•Si≡(Ge,O,Si) dangling bond near the interface of the HfO2/SiO2/Si0.5Ge0.5(001) stack with the Si0.5Ge0.5 strained to Si, 0.7 Å into the Si0.5Ge0.5 from interface 1, the upper (001) face of Si0.5Ge0.5 against SiO2, total charge 0, reaction: Si• + NH3 → Si-NH2 + H by LC-ωPBE (remark: one path at one site in one model; the molecule starts bonded to another atom; the released atom ends up bonded, not free; not checked against measurements) → EIS relative to neutral DB + NH3(g) -1.76 eV